{"formula": "AgSiSb", "sg": "R3m, rhombohedral", "xc": "vdW-DF3-opt2", "formation energy [eV atom⁻¹]": 0.3}
{"formula": "ZnSiO₃ (zinc metasilicate)", "sg": "Ibam, orthorhombic", "xc": "PBEsol", "remark": "without LO-TO splitting", "highest Γ-point phonon frequency [cm⁻¹]": 1100}
{"formula": "Ti₆AlInN₂", "sg": "Fm3̄m, cubic", "xc": "r2SCAN", "density of electronic states g(E) within roughly 0.4 eV on either side of the Fermi level [states/eV per atom]": 1.056, "highest zone-center phonon frequency of the computed cell [cm⁻¹]": 604.0, "mixing energy relative to Ti₃InN and Ti₃AlN in the Pm3̄m structure [meV per atom]": 6.949}
{"formula": "Mg₃Te₂S", "sg": "Cc, monoclinic", "case": "+0.75% isotropic strain within the (001) plane", "xc": "PBEsol", "remark": "without LO-TO splitting", "highest Γ-point phonon frequency [cm⁻¹]": 313}
{"formula": "Zr4Rh4Bi3Sb", "sg": "P-43m", "xc": "PBEsol", "polycrystalline longitudinal elastic wave velocity vl [km s⁻¹]": 4.701, "shear sound speed (polycrystalline) [km s⁻¹]": 2.449, "elastic-constant Debye temperature TD [K]": 294.9}
{"formula": "Pb₂ZnO₂BrCl", "sg": "Cm, monoclinic", "xc": "r²SCAN+rVV10", "atomic volume [A^3/atom]": 21}
{"formula": "Mg₂SiTe₄", "sg": "I4̄2m, tetragonal", "xc": "HSE06", "theoretical band gap [eV]": 2.4}
{"formula": "SrAuSF", "sg": "P4/nmm, tetragonal", "xc": "HSE06", "atomic volume [A^3/atom]": 19}